First-principles data

ordered GaSe1.75S0.25 (space group P1) by GLLB-SC (remark: doubtful) => hole effective mass m_h* harmonically averaged over directions 1.667 m0
ordered Mg0.375Hg0.125Zn0.5Te (space group P3m1) by DFT (PBEsol) => hole effective mass m_h* harmonically averaged over directions 0.250 m0, Voigt–Reuss–Hill shear modulus 15.80 GPa, Young's modulus (Voigt–Reuss–Hill average) 42.16 GPa, elastic constant C11 64.58 GPa, elastic constant C12 32.72 GPa
GaIn5P4As2 (space group P3m1) by r2SCAN meta-GGA => hole effective mass m_h* harmonically averaged over directions 0.131 m0
Cu3NaSe2 (space group P-3m1) by r2SCAN meta-GGA => hole effective mass m_h* harmonically averaged over directions 0.555 m0